Computed values

According to r²SCAN, B₅C₂N₅ in P-1 has a magnetic moment of 0.0 μB per atom. At the r²SCAN+U level, monoclinic CuO in C2/c shows a magnetic moment of 0.0 μB per atom. According to r²SCAN, Ba₂Sc₁₂Pd₁₀CuSb₁₂S₂ in Pmm2 has a magnetic moment of 0.0 μB per atom. According to r²SCAN+rVV10, InSiSe₃ in P-31m has a magnetic moment of 0.0 μB per atom. According to r²SCAN+rVV10, K₆CaHg₄Se₄ in P-43m has a magnetic moment of 0.0 μB per atom. According to r²SCAN, Ni₅As₅Te₃ in C2/m has a magnetic moment of 0.0 μB per atom. According to r²SCAN, Cu₃CdPd₁₂S₇ in R3m has a magnetic moment of 0.0 μB per atom. According to r²SCAN+rVV10, Na4In3GaGe4Se16 in P-4 has a magnetic moment of 0.0 μB per atom. At the r²SCAN level, Cu2HgSnSe2S2 in C2 shows a magnetic moment of 0.0 μB per atom. At the r²SCAN level, Mg₅RhPd₅Bi in P4/nmm shows a magnetic moment of 0.0 μB per atom. At the r²SCAN level, Ru₃GaGe₂ in P-3m1 shows a magnetic moment of 0.0 μB per atom. At the r²SCAN+rVV10 level, K4MgSi2Se2 in P-42m shows a magnetic moment of 0.0 μB per atom. According to r²SCAN+rVV10, Li₂MgSnSe₄ in Pc has a magnetic moment of 0.0 μB per atom. According to r²SCAN, Ti2CoBeAl2 in Cmcm has a magnetic moment of 0.3 μB per atom. At the r²SCAN level, RuSO₄ in Cmcm shows a magnetic moment of 0.0 μB per atom. According to r²SCAN+U, RbPbBiF₆ in Cm has a magnetic moment of 0.0 μB per atom.